La2PTe in No. 166, neutral interstitial H (H_i), 28-atom cell, μi = μi(pure element) by r2SCAN => E_form -0.16 eV
Y2PtCu4Ga3 intermetallic in No. 115, neutral Ga on the Y site (Ga_Y), 30-atom cell, μi = μi(pure element) by BEEF-vdW (remark: doubtful: it includes the strain energy of another functional's geometry) => E_form 2.66 eV
Ta3Nb4Fe intermetallic in No. 123, neutral Ta vacancy (V_Ta) (14-fold site), 32-atom cell, μi = μi(pure element) by r²SCAN+rVV10 (remark: doubtful: it includes the strain energy of another functional's geometry) => E_form 3.14 eV
Sr2GeO4 (strontium orthogermanate) in No. 139, neutral interstitial H (H_i), 35-atom cell, μi = μi(pure element) by PET-OMat-S (machine-learned potential) => E_form 1.03 eV
Mo3Ru2Ni in P-6m2, neutral Ru vacancy, 54-atom cell, from the pure elements by r2SCAN => E_form 2.82 eV
TiCu4ZnAl2 intermetallic in No. 123, neutral Cu vacancy (V_Cu), 32-atom cell, μi = μi(pure element) by vdW-DF2 (remark: doubtful: it includes the strain energy of another functional's geometry) => E_form 0.12 eV
Ru3PtGa4 intermetallic in No. 166, neutral Pt vacancy (V_Pt), 32-atom cell, μi = μi(pure element) by HSE06 (remark: doubtful: it includes the strain energy of another functional's geometry) => E_form 2.69 eV
Zr3Nb5C4N4 in P1, neutral N vacancy (site 1 of 4), 32-atom cell, from the pure elements by HSE06 (remark: doubtful: it includes the strain energy of another functional's geometry) => E_form 2.46 eV
In9SnBi2 in P4/mmm, neutral In vacancy (site 4 of 4), 24-atom cell, from the pure elements by SevenNet-l3i5 (machine-learned potential) (remark: doubtful: it relaxed to a cell whose proportions differ from the given one's by over 8%) => E_form 0.22 eV
Sr2PdNi3Sn4 in P-4m2, neutral Ni-on-Sn antisite (site 3 of 3), 30-atom cell, from the pure elements by HSE06 (remark: doubtful: it includes the strain energy of another functional's geometry) => E_form 2.17 eV
AuCu6Sn5 intermetallic in No. 187, neutral Cu vacancy (V_Cu) (site 3 of 3), 36-atom cell, μi = μi(pure element) by r2SCAN => E_form 0.27 eV
Na2LaSbTe4 in No. 10, neutral La on the Na site (La_Na) (site 1 of 2), 32-atom cell, μi = μi(pure element) by PBEsol+D3(BJ) (remark: doubtful: it includes the strain energy of another functional's geometry) => E_form -0.38 eV